Computed values

When an O atom (bonded to 3 In and 1 Zn at 2.00 to 2.64 Å) in amorphous indium zinc oxide with an atomic In:Zn ratio of 1:1 (sample 6, generated by quenching, no defect introduced) is calculated with r2SCAN with semicore states (remark: such values missed their lab check; a learned potential made the glass), the C_Q(¹⁷O) is 1.40 MHz.
We ran r²SCAN on an O atom (bonded to 1 Ga and 2 Zn; 2.83 Å from the defect) at an O vacancy holding one H (charge +1; as H on metal; the missing O was bonded to 3 Ga; nearest metals Ga at 1.9 Å, Ga at 2.4 Å, Ga at 2.8 Å, Zn at 2.9 Å and Zn at 3.4 Å) in amorphous gallium zinc oxide with an atomic Ga:Zn ratio of 1:1 (remark: such values missed their lab check; a learned potential made the glass) and found that its C_Q(¹⁷O) is 4.67 MHz and its asymmetry parameter η of the electric field gradient tensor is 0.70.
We ran LAK on r2SCAN geometries on an O atom (bonded to 3 In and 1 Ga at 1.85 to 2.40 Å) in In-Ga-Zn oxide (amorphous, 10:1:1 metal atomic ratio) (sample 6, generated by quenching, no defect introduced) (remark: such values missed their lab check; a learned potential made the glass) and found that its C_Q(¹⁷O) is -2.61 MHz.
We ran HSE06 on r2SCAN geometries on an O atom (bonded to 2 In and 1 Ga; 3.49 Å from the defect) at an O vacancy holding two H (charge 0; as two H on metals; the missing O was bonded to 2 Ga; nearest metals Ga at 1.7 Å, Ga at 1.9 Å, Ga at 2.6 Å, In at 3.4 Å and In at 3.5 Å) in amorphous indium gallium oxide with an atomic In:Ga ratio of 1:2 (remark: such values missed their lab check; a learned potential made the glass; includes a lasting rearrangement of the glass) and found that its C_Q(¹⁷O) is 3.96 MHz.
We ran HSE06 on r2SCAN geometries on an O atom (bonded to 4 In; 2.77 Å from the defect) at an O vacancy holding one H (charge +1; as H on metal; the missing O was bonded to 3 In and 1 Zn; nearest metals In at 2.1 Å, In at 2.2 Å, In at 2.5 Å, Zn at 2.7 Å and In at 3.6 Å) in amorphous indium zinc oxide with an atomic In:Zn ratio of 2:1 (remark: such values missed their lab check; a learned potential made the glass; includes a lasting rearrangement of the glass) and found that its C_Q(¹⁷O) is 2.39 MHz.
We ran r2SCAN with semicore states on an O atom (bonded to 2 In and 2 Zn at 1.95 to 2.16 Å) in In-Ga-Zn oxide (amorphous, 5:1:6 metal atomic ratio) (sample 6, generated by quenching, no defect introduced) (remark: such values missed their lab check; a learned potential made the glass) and found that its C_Q(¹⁷O) is 1.84 MHz.
When an O atom (bonded to 3 Ga; 3.87 Å from the defect) at an O vacancy holding one H (charge -1; as H on metal; the missing O was bonded to 3 Ga; nearest metals Ga at 2.0 Å, Ga at 2.2 Å, Ga at 2.2 Å, Ga at 3.4 Å and In at 3.5 Å) in amorphous indium gallium oxide with an atomic In:Ga ratio of 1:5 is calculated with HSE06 on r2SCAN geometries (remark: such values missed their lab check; a learned potential made the glass; it may ionize in a larger cell; metals trap two of the electrons, and in HSE06 such forms are almost never as stable as charge +1), the C_Q(¹⁷O) is 6.10 MHz.
We ran r²SCAN on an O atom (bonded to 2 In and 1 Ga; 2.96 Å from the defect) at an O vacancy (charge 0; the missing O was bonded to 3 In and 1 Zn; nearest metals In at 1.9 Å, Zn at 2.3 Å, In at 2.4 Å, In at 2.5 Å and Zn at 2.8 Å) in In-Ga-Zn oxide (amorphous, 2:1:3 metal atomic ratio) (remark: such values missed their lab check; a learned potential made the glass; it may ionize in a larger cell) and found that its C_Q(¹⁷O) is 4.51 MHz and its asymmetry parameter η of the electric field gradient tensor is 0.52.
When an O atom (bonded to 2 Ga and 1 Zn; 3.00 Å from the defect) at an O vacancy (charge 0; the missing O was bonded to 1 Ga and 3 Zn; nearest metals Zn at 1.6 Å, Ga at 1.6 Å, Zn at 2.4 Å, Zn at 2.4 Å and Ga at 3.2 Å) in amorphous Ga-Zn oxide (Ga:Zn = 1:5) is calculated with HSE06 on r2SCAN geometries (remark: such values missed their lab check; a learned potential made the glass), the C_Q(¹⁷O) is 5.88 MHz.
We ran LAK on r2SCAN geometries on an O atom (bonded to 2 Ga and 1 Zn; to 2 Ga and 2 Zn without the defect; 2.94 Å from the defect) at an O vacancy (charge +2; the missing O was bonded to 3 Ga; nearest metals Ga at 2.5 Å, Ga at 3.3 Å, Zn at 3.3 Å, Zn at 3.4 Å and Ga at 3.5 Å) in amorphous gallium zinc oxide with an atomic Ga:Zn ratio of 2:1 (remark: such values missed their lab check; a learned potential made the glass; includes a lasting rearrangement of the glass) and found that its C_Q(¹⁷O) is 3.80 MHz.
When an O atom (bonded to 1 In, 1 Ga and 2 Zn; 3.49 Å from the defect) at interstitial H (charge -1; as a hydroxyl; nearest metals Ga at 2.4 Å, Ga at 2.5 Å, In at 2.6 Å, In at 2.7 Å and Zn at 3.2 Å) in amorphous In-Ga-Zn oxide (In:Ga:Zn = 3:1:2) is calculated with LAK on r2SCAN geometries (remark: such values missed their lab check; a learned potential made the glass; it may ionize in a larger cell; metals trap two of the electrons, and in HSE06 such forms are almost never as stable as charge +1; the sign means little, as η is near 1), the C_Q(¹⁷O) is -3.26 MHz.
We ran LAK on r2SCAN geometries on an O atom (bonded to 2 In and 1 Zn; to 2 In and 2 Zn without the defect; 3.17 Å from the defect) at an O vacancy (charge +2; the missing O was bonded to 1 In, 1 Ga and 2 Zn; nearest metals Ga at 2.3 Å, Zn at 2.3 Å, Zn at 2.5 Å, In at 2.6 Å and Zn at 3.1 Å) in amorphous In-Ga-Zn oxide (In:Ga:Zn = 3:2:1) (remark: such values missed their lab check; a learned potential made the glass) and found that its C_Q(¹⁷O) is 4.73 MHz.
We ran HSE06 on r2SCAN geometries on an O atom (bonded to 1 In, 1 Ga and 2 Zn; 3.91 Å from the defect) at interstitial H (charge -1; as H on metal; nearest metals Zn at 1.8 Å, In at 2.0 Å, Zn at 2.6 Å, Ga at 2.8 Å and Ga at 2.9 Å) in In-Ga-Zn oxide (amorphous, 1:3:2 metal atomic ratio) (remark: such values missed their lab check; a learned potential made the glass; usually not the lowest form at this charge) and found that its C_Q(¹⁷O) is -3.24 MHz.
When an O atom (neighbours Ga at 1.76 Å (which has 3 O), Zn at 1.97 Å (4 O), Zn at 2.02 Å (5 O); 2.72 Å from the defect) at an O vacancy holding one H (charge +1; as H on metal; the missing O was bonded to 2 Ga and 1 Zn; nearest metals Ga at 1.7 Å, Zn at 2.1 Å, Ga at 2.4 Å, Zn at 3.5 Å and Zn at 3.6 Å) in In-Ga-Zn oxide (amorphous, 1:1:2 metal atomic ratio) is calculated with HSE06 on r2SCAN geometries (remark: such values missed their lab check; a learned potential made the glass), the C_Q(¹⁷O) is -4.34 MHz and the asymmetry parameter η of the electric field gradient tensor is 0.23.
When an O atom (bonded to 3 In and 1 Ga; 3.07 Å from the defect) at an O vacancy (charge 0; the missing O was bonded to 2 In and 1 Ga; nearest metals Ga at 1.6 Å, In at 1.9 Å, In at 2.6 Å, Ga at 3.1 Å and In at 3.6 Å) in amorphous In-Ga oxide (In:Ga = 2:1) is calculated with HSE06 on r2SCAN geometries (remark: such values missed their lab check; a learned potential made the glass), the C_Q(¹⁷O) is 4.60 MHz.
When an O atom (bonded to 2 In and 1 Zn; 3.08 Å from the defect) at an O vacancy (charge +2; the missing O was bonded to 2 Ga and 1 Zn; nearest metals Ga at 1.8 Å, Zn at 1.9 Å, Ga at 2.7 Å, Ga at 2.7 Å and Ga at 3.4 Å) in amorphous In-Ga-Zn oxide (In:Ga:Zn = 2:1:1) is calculated with LAK on r2SCAN geometries (remark: such values missed their lab check; a learned potential made the glass), the C_Q(¹⁷O) is 4.26 MHz.
When an O atom (bonded to 1 In, 1 Ga and 1 Zn; 3.17 Å from the defect) at an O vacancy (charge +2; the missing O was bonded to 1 In, 1 Ga and 1 Zn; nearest metals In at 2.3 Å, Zn at 2.7 Å, Zn at 2.7 Å, Ga at 3.2 Å and Ga at 3.4 Å) in In-Ga-Zn oxide (amorphous, 4:2:3 metal atomic ratio) is calculated with r²SCAN (remark: such values missed their lab check; a learned potential made the glass; includes a lasting rearrangement of the glass), the C_Q(¹⁷O) is 4.48 MHz and the asymmetry parameter η of the electric field gradient tensor is 0.60.
When an O atom (bonded to 2 In and 2 Ga at 1.87 to 2.45 Å) in amorphous In-Ga oxide (In:Ga = 3:1) (defect-free, quenched sample 6) is calculated with LAK on r2SCAN geometries (remark: such values missed their lab check; a learned potential made the glass), the C_Q(¹⁷O) is 2.87 MHz.
We ran LAK on r2SCAN geometries on an O atom (bonded to 4 In; 2.53 Å from the defect) at an O vacancy with one H 3.3 Å away (charge -1; as H on metal; the missing O was bonded to 3 In; the metals nearest to the vacant site are In at 1.4 Å, In at 1.9 Å, In at 2.3 Å, In at 3.1 Å and In at 3.8 Å) in In2O3 (amorphous) (remark: such values missed their lab check; a learned potential made the glass; metals trap two of the electrons, and in HSE06 such forms are almost never as stable as charge +1) and found that its C_Q(¹⁷O) is -0.81 MHz.
When an O atom (bonded to 2 Ga and 1 Zn; 2.70 Å from the defect) at interstitial H (charge -1; as a hydroxyl; nearest metals Zn at 2.4 Å, Ga at 2.4 Å, Ga at 2.4 Å, Ga at 2.5 Å and Ga at 2.7 Å) in amorphous In-Ga-Zn oxide (In:Ga:Zn = 1:4:1) is calculated with r²SCAN (remark: such values missed their lab check; a learned potential made the glass; metals trap two of the electrons, and in HSE06 such forms are almost never as stable as charge +1; includes a lasting rearrangement of the glass), the C_Q(¹⁷O) is 5.40 MHz and the asymmetry parameter η of the electric field gradient tensor is 0.29.
When an O atom (bonded to 2 In, 1 Ga and 1 Zn; to 2 In and 1 Ga without the defect; 3.26 Å from the defect) at interstitial H (charge -1; as a hydroxyl; nearest metals In at 2.5 Å, Zn at 2.6 Å, In at 2.7 Å, In at 2.7 Å and Zn at 2.8 Å) in amorphous In-Ga-Zn oxide (In:Ga:Zn = 1:2:1) is calculated with LAK on r2SCAN geometries (remark: such values missed their lab check; a learned potential made the glass; it may ionize in a larger cell; metals trap two of the electrons, and in HSE06 such forms are almost never as stable as charge +1; includes a lasting rearrangement of the glass), the C_Q(¹⁷O) is -1.86 MHz.
When an O atom (bonded to 3 Ga at 1.84 to 1.86 Å) (the higher in coupling of 2 such) in amorphous gallium zinc oxide with an atomic Ga:Zn ratio of 5:1 (sample 6, generated by quenching, no defect introduced) is calculated with LAK on r2SCAN geometries (remark: such values missed their lab check; a learned potential made the glass), the C_Q(¹⁷O) is 5.74 MHz.
When an O atom (bonded to 1 In, 1 Ga and 2 Zn at 1.84 to 2.21 Å) in In-Ga-Zn oxide (amorphous, 2:1:2 metal atomic ratio) (sample 6, generated by quenching, no defect introduced) is calculated with r2SCAN with semicore states (remark: such values missed their lab check; a learned potential made the glass), the C_Q(¹⁷O) is -2.34 MHz.
When an O atom (bonded to 2 In and 2 Ga at 1.87 to 2.23 Å) in amorphous indium gallium oxide with an atomic In:Ga ratio of 1:1 (sample 6, generated by quenching, no defect introduced) is calculated with LAK on r2SCAN geometries (remark: such values missed their lab check; a learned potential made the glass), the C_Q(¹⁷O) is 2.39 MHz.